Computed values

Q: What does r2SCAN+rVV10 give for the reaction Si-O + HBr → Si-Br + H-O of one molecule with one Si-O bond in Si27C18O45H54 model of organosilicate glass (SiCOH) with a methyl-to-silicon ratio of 2:3 (single representative site, Si-O length 1.62 Å, attacked Si coordination 3 O + 1 C, leaving O coordination 2 Si, Si-O-Si angle 150 deg, intact molecule beside the bond) (remark: the glass is a bond-switching model)?
A: The net Bader charge of the silicon atom under attack is 3.15 e, the partial charge (Bader) on the leaving O is -1.64 e, the atoms-in-molecules (AIM) net charge of the molecule's bromine is -0.12 e and the net Bader charge on the transferring H is 0.14 e.

Q: What does r2SCAN+rVV10 give for the reaction Si-CH3 + CH3OH → Si-OCH3 + CH4 of one molecule with one Si-CH3 bond in hydrogenated amorphous SiCN with 39 atomic percent hydrogen (simulated as Si36N22C28H54) (precursor complex at one representative site, r(Si–C) = 1.86 Å, first shell of attacked Si: 3 N + 1 C, of leaving C: 3 H + 1 Si, at 109°, 112° and 113° from the C–Si bond) (remark: the glass is a bond-switching model)?
A: The net Bader charge of the silicon atom under attack is 3.03 e, the partial charge (Bader) on the leaving C is -0.72 e, the atoms-in-molecules (AIM) net charge of the molecule's oxygen is -1.19 e and the net Bader charge on the transferring H is 0.61 e.